According to r²SCAN-D4//ωB97X-D3(BJ), gaseous CoF(iPr-amd) (name: (N,N'-diisopropylacetamidinato)fluorocobalt) (remark: not checked against measurements) has an E(neutral) − E(anion) with both at the neutral equilibrium geometry of 0.58 eV, an adiabatic electron affinity EA_ad of 0.88 eV and a first VDE of the corresponding monoanion of 1.51 eV.